Calculated properties

* β-NaFeO2-type LiGaSe2, 300 K: DFT (r2SCAN) 3rd-order/2nd-order force ratio in percent for thermal displacements with classical statistics 21, percent of heat-carrying phonon scattering due to four-phonon processes 13, percentage of lattice thermal conductivity from wave-like tunnelling 1
* Na2ZnS2 in Ibam, at 300 K: DFT (r2SCAN) 3rd-order/2nd-order force ratio in percent for thermal displacements with classical statistics 26, percent of heat-carrying phonon scattering due to four-phonon processes 20, percentage of lattice thermal conductivity from wave-like tunnelling 19
* hexagonal RbVBr3 in P63cm, 300 K: r²SCAN+U+rVV10 3rd-order/2nd-order force ratio in percent for thermal displacements with classical statistics 25, percent of heat-carrying phonon scattering due to four-phonon processes 23, percentage of lattice thermal conductivity from wave-like tunnelling 25
* columbite-type MgV2O6, 300 K: DFT (r2SCAN) 3rd-order/2nd-order force ratio in percent for thermal displacements with classical statistics 15, percent of heat-carrying phonon scattering due to four-phonon processes 5, percentage of lattice thermal conductivity from wave-like tunnelling 17
* monoclinic ZnAl2Te2Se2 in C2, 600 K: r²SCAN+rVV10 3rd-order/2nd-order force ratio in percent for thermal displacements with classical statistics 26, percent of heat-carrying phonon scattering due to four-phonon processes 15, percentage of lattice thermal conductivity from wave-like tunnelling 3
* orthorhombic Ca2TiO4 in Fddd, 600 K: DFT (r2SCAN) 3rd-order/2nd-order force ratio in percent for thermal displacements with classical statistics 22, percent of heat-carrying phonon scattering due to four-phonon processes 12, percentage of lattice thermal conductivity from wave-like tunnelling 26
* BaCuS3 in P21, at 300 K: r²SCAN+rVV10 3rd-order/2nd-order force ratio in percent for thermal displacements with classical statistics 25, percent of heat-carrying phonon scattering due to four-phonon processes 8, percentage of lattice thermal conductivity from wave-like tunnelling 5
* triclinic Mg2InMoO6 in P1, 300 K: r²SCAN+U 3rd-order/2nd-order force ratio in percent for thermal displacements with classical statistics 16, percent of heat-carrying phonon scattering due to four-phonon processes 4, percentage of lattice thermal conductivity from wave-like tunnelling 5
* BiZn2ScO6 in R3, at 600 K: DFT (r2SCAN) 3rd-order/2nd-order force ratio in percent for thermal displacements with classical statistics 24, percent of heat-carrying phonon scattering due to four-phonon processes 29, percentage of lattice thermal conductivity from wave-like tunnelling 34
* tetragonal SrAgSeF in P4/nmm, 300 K: DFT (r2SCAN) 3rd-order/2nd-order force ratio in percent for thermal displacements with classical statistics 24, percent of heat-carrying phonon scattering due to four-phonon processes 22, percentage of lattice thermal conductivity from wave-like tunnelling 14
* monoclinic Ga2Al2GeO8 in C2/m, 600 K: DFT (r2SCAN) 3rd-order/2nd-order force ratio in percent for thermal displacements with classical statistics 18, percent of heat-carrying phonon scattering due to four-phonon processes 10, percentage of lattice thermal conductivity from wave-like tunnelling 10
* rhombohedral Ta2Ru3Sn2 in R3m, 300 K: DFT (r2SCAN) 3rd-order/2nd-order force ratio in percent for thermal displacements with classical statistics 12, percent of heat-carrying phonon scattering due to four-phonon processes 2, percentage of lattice thermal conductivity from wave-like tunnelling 1
* B31 NiSi, 600 K: DFT (r2SCAN) 3rd-order/2nd-order force ratio in percent for thermal displacements with classical statistics 24, percent of heat-carrying phonon scattering due to four-phonon processes 7, percentage of lattice thermal conductivity from wave-like tunnelling 4
* cubic ordered MgSe0.75S0.25 in Pm-3m, 300 K: DFT (r2SCAN) 3rd-order/2nd-order force ratio in percent for thermal displacements with classical statistics 18, percent of heat-carrying phonon scattering due to four-phonon processes 17, percentage of lattice thermal conductivity from wave-like tunnelling 4
* cubic AgCr4SnSe8 in F-43m, 300 K: DFT (r2SCAN) 3rd-order/2nd-order force ratio in percent for thermal displacements with classical statistics 19, percent of heat-carrying phonon scattering due to four-phonon processes 7, percentage of lattice thermal conductivity from wave-like tunnelling 5
* monoclinic CaTa2O6 in C2/m, 300 K: DFT (r2SCAN) 3rd-order/2nd-order force ratio in percent for thermal displacements with classical statistics 14, percent of heat-carrying phonon scattering due to four-phonon processes 5, percentage of lattice thermal conductivity from wave-like tunnelling 4
* orthorhombic In5S5Br in Pmn21, 300 K: DFT (r2SCAN) 3rd-order/2nd-order force ratio in percent for thermal displacements with classical statistics 20, percent of heat-carrying phonon scattering due to four-phonon processes 22, percentage of lattice thermal conductivity from wave-like tunnelling 33
* rhombohedral Ba2Mn(BO3)2 in R-3m, 300 K: r²SCAN+U 3rd-order/2nd-order force ratio in percent for thermal displacements with classical statistics 14, percent of heat-carrying phonon scattering due to four-phonon processes 20, percentage of lattice thermal conductivity from wave-like tunnelling 29
* monoclinic MgNiF5 in P21/c, 600 K: r²SCAN+U 3rd-order/2nd-order force ratio in percent for thermal displacements with classical statistics 25, percent of heat-carrying phonon scattering due to four-phonon processes 16, percentage of lattice thermal conductivity from wave-like tunnelling 43
* K2NiF4-type SrLaCoO4 in I4mm, 600 K: r²SCAN+U 3rd-order/2nd-order force ratio in percent for thermal displacements with classical statistics 19, percent of heat-carrying phonon scattering due to four-phonon processes 10, percentage of lattice thermal conductivity from wave-like tunnelling 13
* Li2RuF6 in P42/mnm, at 300 K: DFT (r2SCAN) 3rd-order/2nd-order force ratio in percent for thermal displacements with classical statistics 19, percent of heat-carrying phonon scattering due to four-phonon processes 12, percentage of lattice thermal conductivity from wave-like tunnelling 12
* monoclinic NdS2 in P21/c, 600 K: DFT (r2SCAN) 3rd-order/2nd-order force ratio in percent for thermal displacements with classical statistics 23, percent of heat-carrying phonon scattering due to four-phonon processes 10, percentage of lattice thermal conductivity from wave-like tunnelling 13
* Cu2ZnSnS4 in P-42c, at 300 K: DFT (r2SCAN) 3rd-order/2nd-order force ratio in percent for thermal displacements with classical statistics 22, percent of heat-carrying phonon scattering due to four-phonon processes 16
* bcc W, 600 K: DFT (r2SCAN) 3rd-order/2nd-order force ratio in percent for thermal displacements with classical statistics 11, percent of heat-carrying phonon scattering due to four-phonon processes 23, percentage of lattice thermal conductivity from wave-like tunnelling 0.00